Cs₃MnO₃ (space group P1, No. 1) | PBEsol+DMFT | largest lasting moment of a d shell in the paramagnet: 3.844 μB | largest instantaneous moment of a d shell: 3.938 μB
YHfCo₄ (space group F4̄3m, No. 216), Ca_Y defect, 1 out of 4 | PBEsol+DMFT | largest lasting moment of a d shell in the paramagnet: 0.329 μB | largest instantaneous moment of a d shell: 1.499 μB
CrNi₁₄Cu (space group P4/mmm, No. 123) | PBEsol+DMFT | largest lasting moment of a d shell in the paramagnet: 2.608 μB | largest instantaneous moment of a d shell: 3.172 μB
Co₅Ni (space group P6̄2m, No. 189) | PBEsol+DMFT | largest lasting moment of a d shell in the paramagnet: 0.799 μB | largest instantaneous moment of a d shell: 1.623 μB | mass enhancement of the quasiparticles: 2.230
ZrRhCuSi₂ (space group I4̄m2, No. 119), (1 0 0) surface plane, 3.7 Å slab | PBEsol+DMFT | largest lasting moment of a d shell in the paramagnet: 0.056 μB | largest instantaneous moment of a d shell: 1.147 μB | mass enhancement of the quasiparticles: 1.027
TiMoCo₆ (space group Pmm2, No. 25) | PBEsol+DMFT | largest lasting moment of a d shell in the paramagnet: 0.506 μB | largest instantaneous moment of a d shell: 1.784 μB | mass enhancement of the quasiparticles: 1.745
Sc₃Mn₂PdGe₃ (space group Amm2, No. 38), (0 1 0) surface plane, 22.5 Å slab | PBEsol+DMFT (remark: not the ground state) | largest lasting moment of a d shell in the paramagnet: 3.422 μB | largest instantaneous moment of a d shell: 3.591 μB
TaNbMnB₄ (space group Imm2, No. 44), (0 1 0) surface plane, 4.8 Å slab | PBEsol+DMFT | largest lasting moment of a d shell in the paramagnet: 2.681 μB | largest instantaneous moment of a d shell: 3.104 μB
Fe₁₃In₂Ga (space group Amm2, No. 38) | PBEsol+DMFT | largest lasting moment of a d shell in the paramagnet: 2.336 μB | largest instantaneous moment of a d shell: 2.632 μB
CaNi₂O₅ (space group Pmmn, No. 59) | PBEsol+DMFT | largest lasting moment of a d shell in the paramagnet: 1.014 μB | largest instantaneous moment of a d shell: 1.409 μB | mass enhancement of the quasiparticles: 3.537
Ti₆C₂N (space group P4₂/mnm, No. 136) | PBEsol+DMFT | largest lasting moment of a d shell in the paramagnet: 0.102 μB | largest instantaneous moment of a d shell: 1.577 μB | mass enhancement of the quasiparticles: 1.182
FeZrF₆ (space group Fm3̄m, No. 225), neutral V_Fe defect, calculated in a cell of 32 atoms | PBEsol+DMFT (remark: doubtful: the run may have ended in a false, metastable or unconverged electronic or spin state) | largest lasting moment of a d shell in the paramagnet: 4.851 μB | largest instantaneous moment of a d shell: 4.865 μB
ScMnFe₂C (space group P4/mmm, No. 123), neutral Sc_Mn defect, calculated in a cell of 40 atoms | PBEsol+DMFT | largest lasting moment of a d shell in the paramagnet: 1.425 μB | largest instantaneous moment of a d shell: 2.273 μB
VGeSb (space group P4/nmm, No. 129), (1 0 0) surface plane, 9.0 Å slab | PBEsol+DMFT | largest lasting moment of a d shell in the paramagnet: 1.690 μB | largest instantaneous moment of a d shell: 2.482 μB
IrCo₅ (space group P6̄2m, No. 189), (101̄0) surface plane, 3.8 Å slab | PBEsol+DMFT | largest lasting moment of a d shell in the paramagnet: 1.537 μB | largest instantaneous moment of a d shell: 1.863 μB | mass enhancement of the quasiparticles: 4.368
BaNi₄O₈ (space group R3̄m, No. 166), Mg_Ni defect (site 2 of 2), 1 out of 8 | PBEsol+DMFT (remark: doubtful: the cells may differ in a second way, such as a distortion that only some of them made, so their differences needn't come from the stated change) | largest lasting moment of a d shell in the paramagnet: 0.949 μB | largest instantaneous moment of a d shell: 1.381 μB
B2 CoFe (space group Pm3̄m, No. 221), Au_Fe defect, 1 out of 16 | PBEsol+DMFT | largest lasting moment of a d shell in the paramagnet: 2.398 μB | largest instantaneous moment of a d shell: 2.667 μB
Mn₂Fe₂Co (space group R3̄m, No. 166) | PBEsol+DMFT | largest lasting moment of a d shell in the paramagnet: 0.561 μB | largest instantaneous moment of a d shell: 2.093 μB | mass enhancement of the quasiparticles: 1.744
Cr₆AlP (space group Pm3̄, No. 200), Cl_P defect, 1 out of 4 | PBEsol+DMFT | largest lasting moment of a d shell in the paramagnet: 0.218 μB | largest instantaneous moment of a d shell: 2.007 μB
Ti₅In₄Al (space group P4/mmm, No. 123), (1 0 1) surface plane, 8.7 Å slab | PBEsol+DMFT | largest lasting moment of a d shell in the paramagnet: 0.646 μB | largest instantaneous moment of a d shell: 1.810 μB | mass enhancement of the quasiparticles: 1.391
ZrNbRu₂ (space group Fm3̄m, No. 225) | PBEsol+DMFT | largest lasting moment of a d shell in the paramagnet: 0.158 μB | largest instantaneous moment of a d shell: 1.731 μB | mass enhancement of the quasiparticles: 1.176
CaRhGa3 (space group I4mm), (100) surface, 6.3 Å film | PBEsol+DMFT | largest lasting moment of a d shell in the paramagnet: 0.038 μB | largest instantaneous moment of a d shell: 1.130 μB | mass enhancement of the quasiparticles: 1.029
Ca7CuPt2O12 (space group C2), In substituting for Pt, 1 in 4 | PBEsol+DMFT | largest lasting moment of a d shell in the paramagnet: 0.804 μB | largest instantaneous moment of a d shell: 0.921 μB
V6AuSi (space group Pm-3), neutral V-on-Si antisite, 32-atom cell | PBEsol+DMFT | largest lasting moment of a d shell in the paramagnet: 0.388 μB | largest instantaneous moment of a d shell: 1.926 μB